DFT results

According to transition-state theory on optB88-vdW//r2SCAN+rVV10, the reaction MoF6 → MoF6* (between the inhibitors) at a full inhibitor layer of trimethoxy(propyl)silane (bound by Si(nPr)(OMe)3 → SiC5H13O2* + CH2O* + ½ H2; 2.0 per nm²) on bare molybdenum(110) (1.54 nm² supercell, gas pressure 10 Pa) (remark: not checked against measurements; from a constrained structure, not a true saddle; other bonds change too; the top may be a constrained point on the way into the layer; with estimated vibrations) has a log10 of the reverse rate constant in s⁻¹ at 400 °C of -0.9.
At the r2SCAN+rVV10 level, the reaction [C6H5N]H* + Hf(NMe2)4 → [C6H5N]Hf(NMe2)3* + HNMe2 (Hf(NMe2)4 = tetrakis(dimethylamido)hafnium) at a full inhibitor layer of aniline (bound by aniline → C6H6N* + ½ H2; 3.3 per nm²) on bare Ru(10-10) (0.92 nm² cell) (remark: not checked against measurements; crowded by its periodic images; r2SCAN+rVV10's magnetism here may be an artefact) shows an activation barrier relative to the adsorbed state of 1.59 eV.
According to transition-state theory on r2SCAN+rVV10, the reaction Ru(tmm)(CO)3 → Ru(tmm)(CO)2* + CO* (Ru(tmm)(CO)3 = tricarbonyl(trimethylenemethane)ruthenium) at a full inhibitor layer of diethyl sulfide (bound by Et2S → C2H5S* + C2H5*; 2.2 per nm²) on bare TiN(100) (1.78 nm² cell, gas at 10 Pa) (remark: not checked against measurements; a higher saddle may lie on the way; an unconfirmed saddle; other bonds change too; the product can fall back, so it assumes a further step that takes 1 s; with estimated vibrations) has a lg(r_net / s⁻¹) per site, competing pathways excluded, T = 150 °C of -16.9, a lg(r_net / s⁻¹) per site, competing pathways excluded, T = 250 °C of -14.3 and a lg(r_net / s⁻¹) per site, competing pathways excluded, T = 350 °C of -13.8.
According to r2SCAN+rVV10, the reaction RuCp2 → Ru(C5H5)* + C5H5* (opening one of the surface's Si-O bonds; RuCp2 = bis(cyclopentadienyl)ruthenium) on amorphous SiO2 with 4.1 F per nm² (1.45 nm² cell) (remark: this method missed its lab check on barriers; one patch of a glass that a learned potential made; the slab has a lower form) has an activation barrier relative to the adsorbed state of 3.41 eV and a ΔE_TS (vs. separated reactants) of 2.79 eV.
At the transition-state theory on rev-vdW-DF2//r2SCAN+rVV10 level, the reaction Ru(EtCp)2 → C14H17Ru* + H* (by C-H scission; Ru(EtCp)2 = bis(ethylcyclopentadienyl)ruthenium) at a full inhibitor layer of (dimethylamino)dimethyl(octyl)silane (bound by SiMe2(nOct)(NMe2) → SiC12H28N* + ½ H2; 1.3 per nm²) on bare copper(111) (1.48 nm² supercell, gas pressure 10 Pa) (remark: not checked against measurements; an unconfirmed saddle; assumes that the H is carried off; the inhibitors move aside, over an unknown barrier; with estimated vibrations) shows a lg(r_net / s⁻¹) per site, competing pathways excluded, T = 150 °C of -13.4, a lg(r_net / s⁻¹) per site, competing pathways excluded, T = 250 °C of -11.0 and a lg(r_net / s⁻¹) per site, competing pathways excluded, T = 350 °C of -9.3.
At the ωB97M-V//r2SCAN+rVV10 level, the reaction O-H* + HfCp(NMe2)3 → O-Hf(C5H5)(NMe2)2* + HNMe2 (HfCp(NMe2)3 = (cyclopentadienyl)tris(dimethylamido)hafnium) at a full inhibitor layer of 1-hexyne (bound by BuCCH + OH* → C6H9* + H2O; 5.0 per nm²), less one molecule per cell, on amorphous HfO₂ surface with an OH density of 6.7 nm⁻² (in-plane cell area 1.19 nm²) (remark: not checked against measurements; from a constrained structure, not a true saddle; one patch of a glass that a learned potential made) shows a ΔE_TS (vs. separated reactants) of 2.23 eV, an activation barrier relative to the adsorbed state of 3.30 eV and a ΔE‡ shift of the TS level by the inhibitor (inhibited − uninhibited, best site on each) of 4.04 eV.
At the r2SCAN+rVV10 level, the reaction HfCp(NMe2)3 → Hf(NMe2)3* + C5H5* (HfCp(NMe2)3 = (cyclopentadienyl)tris(dimethylamido)hafnium) on bare iridium(111) (in-plane cell area 1.02 nm²) (remark: not checked against measurements) shows a reaction energy before product desorption, relative to the separated reactants of -3.82 eV.
According to transition-state theory on r2SCAN+rVV10, the reaction [C4H10O3P]H* + Hf(OtBu)4 → [C4H10O3P]Hf(OtBu)3* + tBuOH (Hf(OtBu)4 = tetrakis(tert-butoxo)hafnium) at a full inhibitor layer of butylphosphonic acid (bound by BuPO3H2 → PC4H10O3* + ½ H2; 5.4 per nm²), less one molecule per cell, on bare W(110) (1.48 nm² cell, gas at 10 Pa) (remark: not checked against measurements; a product has no bond to the surface, and might desorb; the reference layer relaxed to a lower form; with estimated vibrations) has a base-10 logarithm of the Arrhenius A factor for release of the gaseous product from the surface, in s⁻¹, at 250 °C of 20.2 and a log10 of the desorption rate constant of the gaseous product in s⁻¹ at 250 °C of 11.6.
At the transition-state theory on rev-vdW-DF2//r2SCAN+rVV10 level, bis(ethylcyclopentadienyl)ruthenium adsorbed on a full inhibitor layer of bis(dimethylamino)dimethylsilane (bound by SiMe2(NMe2)2 + H* → SiC4H12N* + C2H7N; 2.0 per nm²), less one molecule per cell, on native oxide of molybdenum, modeled as amorphous MoO₃ with 4.1 OH per nm² (in-plane cell area 1.46 nm²) (remark: not checked against measurements; one patch of a glass that a learned potential made; the adsorbed precursor is ionized, so this holds only at about one per cell; with estimated vibrations) shows a molecular desorption activation energy from the local Arrhenius slope at 250 °C of 0.76 eV, a log10(k_des/s⁻¹) for molecular desorption at 150 °C of 9.2, a log10(k_des/s⁻¹) for molecular desorption at 250 °C of 11.0 and a log10(k_des/s⁻¹) for molecular desorption at 350 °C of 12.1.
According to rev-vdW-DF2//r2SCAN+rVV10, the reaction [C4H10O3P]* + Ru(tmm)(CO)3 → [C4H10O3P]Ru(tmm)(CO)2* + CO (Ru(tmm)(CO)3 = tricarbonyl(trimethylenemethane)ruthenium) at a full inhibitor layer of butylphosphonic acid (bound by BuPO3H2 + OH* → PC4H10O3* + H2O; 4.7 per nm²) on amorphous Ta₂O₅ surface with an OH density of 4.7 nm⁻² (in-plane cell area 1.27 nm²) (remark: not checked against measurements; one patch of a glass that a learned potential made; the separated products may be too high; the slab has a lower form) has a ΔE, separated reactants → separated products of 2.53 eV.